DFT results

formula  symmetry  theory  result
ordered MoTe₀.₅Se₁.₅  Pm  r2SCAN+rVV10  450 nm reflectance 40 %; 550 nm reflectance 38 %; 633 nm reflectance 37 %; 650 nm reflectance 36 %
Sc₃ZrBi₄  Cmmm  r2SCAN+rVV10  mean atomic volume 26.6 A^3/atom
YMg₄Ga₂  P4₂/mnm  DFT-r2SCAN  number of 4d electrons per yttrium atom in filled states 2.2; band center ε_4d − EF of occupied Y states -1.66 eV; number of 4s electrons per gallium atom in filled states 1.5; band center ε_4s − EF of occupied Ga states -6.42 eV; number of 4p electrons per gallium atom in filled states 3.5; band center ε_4p − EF of occupied Ga states -2.12 eV
Cu2MnAlSe4  I-42m  DFT-r2SCAN  d ln M/d ln V 0.48; bulk modulus B 65.8 GPa
Bi₂ZnO₆  P3̄1m  DFT-r2SCAN  bulk modulus K 122 GPa
Mg₅AuGa₂  Pbam  DFT-r2SCAN  L* value 91; CIELAB a* (+ red, − green) -1; CIELAB b* 0.00; chroma in the CIE L*a*b* colour space 1
Ca₆RhBi₂  P6̄2m  r2SCAN+rVV10  magnitude of the spin contribution to the rhodium magnetic moment in the presence of SOC 0.19 μB; total spin mag. moment incl. SO coupling 1.57 μB per formula unit
Y₂NiTiO₆  P2₁/c  r2SCAN+U  modulus of rigidity 89.8 GPa; Young's modulus E 233 GPa; Poisson's ratio (μ) 0.30; density 5.62 g/cm^3; bulk modulus B 189 GPa; universal anisotropy index A^U 0.12